DFT results

Co3NiCu2 in #99, (001)-plane biaxial strain: +1%, cell clamped out of plane; DFT (LDA); density of states N(E) averaged over approximately EF ± 0.2 eV 1.025 states/eV per atom; spin polarization near the Fermi level -64.82 %; largest atomic spin magnetic moment 1.551 μB
MgMnFe2N in #123; DFT-PBEsol; density of states N(E) averaged over approximately EF ± 0.2 eV 0.808 states/eV per atom; spin polarization near the Fermi level -26.87 %; largest atomic spin magnetic moment 1.433 μB; magnetocrystalline anisotropy energy E_MCA (positive favors an easy axis) -0.022 meV/atom; volumetric magnetocrystalline anisotropy Kmc (positive for easy axis, negative for easy plane) -0.327 MJ/m³; orbital magnetic moment μL of the most magnetic species 0.033 μB
BaCu2Si in #160; PBEsol+D3(BJ); density of states N(E) averaged over approximately EF ± 0.2 eV 0.497 states/eV per atom; mean Fermi velocity ⟨vF⟩ 4.662 10⁵ m/s
Y5ScIn2O2 in #38; DFT (LDA); density of states N(E) averaged over approximately EF ± 0.2 eV 0.757 states/eV per atom
Y2AuPd3 in P4mm, +1.5% uniaxial strain along [100]; BEEF-vdW (remark: doubtful); density of states N(E) averaged over approximately EF ± 0.2 eV 0.425 states/eV per atom
CaCu6As2 in #123, strained +3.38% in shear between [110] and [001]; SCAN+rVV10; density of states N(E) averaged over approximately EF ± 0.2 eV 0.304 states/eV per atom
LaPt4CuGa2 in C2/m, +0.75% biaxial strain in the (001) plane; DFT-r2SCAN; density of states N(E) averaged over approximately EF ± 0.2 eV 0.400 states/eV per atom; strain-induced change in total energy 1.557 meV/atom; ⟨σ∥⟩ (tension positive) 1.990 GPa
Sc4BSb2 in #139, (100)-plane biaxial strain: -3%, cell clamped out of plane; DFT-PBEsol; density of states N(E) averaged over approximately EF ± 0.2 eV 0.640 states/eV per atom; strain-induced change in total energy 28.14 meV/atom; ⟨σ∥⟩ (tension positive) -7.567 GPa